formula & space group & case & method & remark & work function [eV] & measured \\
\hline
Li2Mg & Cmcm & (100) surface, 12.2 Å film & GGA-PBE & - & 3.40 & - \\
(101) Ni$_{2}$S$_{2}$Tl surface & I4/mmm, No. 139 & 10.7 Å film & r²SCAN & - & 4.80 & - \\
TaNi3 & Pmmn & (100) surface, 8.5 Å film & GGA-PBE & - & 4.80 & - \\
InAl3As4 & I4/mmm & (100) surface, 10.7 Å film & DFT-LDA & - & 4.86 & - \\
molybdenum mononitride & - & slab cut parallel to the (11$\bar{2}$0) plane, about 9 Å thick, with Nb for the outermost Mo & GGA-PBE & - & 3.97 & - \\
1T-TiSe2 & P-3m1 & sheet, 2 layers & rev-vdW-DF2 & doubtful & 5.53 & - \\
LiCu2Sn & P63/mmc & (10-10) surface, 7.3 Å film & GGA-PBE & - & 4.45 & - \\
rock-salt ZrN & Fm-3m & (001) surface, 13.7 Å film & GGA-PBEsol & - & 2.35 & ZrN (Fm-3m): work function = 3.9 eV \\
(010) Ge$_{2}$NbTi surface & Cmmm, No. 65 & 9.4 Å film & r²SCAN & - & 3.74 & - \\
(010) Si$_{4}$TiZr surface & Amm2, No. 38 & 7.2 Å film & GGA-PBEsol & - & 4.40 & - \\
WMo & P21/m & (001) surface, 5.2 Å film & AM05 & - & 3.70 & - \\
(11$\bar{2}$0) CHfNNb surface & R3m, No. 160 & 8.0 Å film & r²SCAN & - & 3.33 & - \\
(11$\bar{2}$0) LaNi$_{2}$Si surface & R$\bar{3}$m, No. 166 & 8.0 Å film & GGA-PBE & - & 3.66 & - \\
(010) Si$_{4}$TiV surface & Amm2, No. 38 & 8.6 Å film & rVV10 & - & 4.63 & - \\
dicopper antimonide & - & slab cut parallel to the (001) plane, about 12 Å thick, with Pb for the outermost Sb & r²SCAN & - & 4.11 & - \\
(110) zinc-blende hafnium carbide surface & - & 8.9 Å film & GGA-PBE & doubtful & 3.07 & HfC (Fm-3m): work function = 3.47 eV (298 K) \\
(100) BaBiSr surface & Imm2, No. 44 & 10.3 Å film & PBE+D3 & - & 2.27 & - \\
Heusler MnNi2Ge & Fm-3m & (110) surface, 6.2 Å film & GGA-PBE & - & 4.55 & - \\
SeSnTe & - & two-dimensional crystal & GGA-PBEsol & doubtful & 5.31 & - \\
Mo$_{2}$Se$_{3}$Te$_{5}$V$_{2}$ & Pm, No. 6 & two-dimensional crystal, 1 layer & PBE+D3(BJ) & doubtful & 4.68 & - \\
(010) NbO$_{4}$W surface & Cmmm, No. 65 & 14.1 Å film & r²SCAN & - & 4.92 & - \\
(11$\bar{2}$0) iron palladium surface & R$\bar{3}$m, No. 166 & 8.1 Å film & DFT-LDA & - & 4.54 & - \\
Ti & Fm-3m & (110) surface, 5.7 Å film & rev-vdW-DF2 & - & 3.41 & Ti (P63/mmc): work function = 4.3 eV (typical literature value) \\
L10 PdPt & P4/mmm & (110) surface, 9.7 Å film & rev-vdW-DF2 & - & 5.63 & - \\
TiS2 & P-3m1 & sheet, 1 layer & DFT-LDA & - & 5.98 & - \\
HfTi2N3 & Immm & (001) surface, 9.2 Å film & GGA-PBE & - & 3.24 & - \\
tantalum digermanide & - & slab cut parallel to the (0001) plane, about 9 Å thick, with W for the outermost Ta & BLYP & - & 4.21 & - \\
(001) As$_{2}$CoNi surface & Pnnm, No. 58 & 7.2 Å film & GGA-PBEsol & - & 5.04 & - \\
(11$\bar{2}$0) GaP$_{6}$Sb surface & R3m, No. 160 & 14.5 Å film & r²SCAN & - & 4.98 & - \\
tantalum disilicide & - & slab cut parallel to the (0001) plane, about 9 Å thick, with As for the outermost Si & DFT-LDA & - & 4.57 & - \\
CaNiGeH & P4/nmm & (100) surface, 7.9 Å film & GGA-PBE & - & 3.22 & - \\
(010) MoSi$_{8}$W$_{3}$ surface & Cmmm, No. 65 & 7.9 Å film & PW91 & - & 4.52 & - \\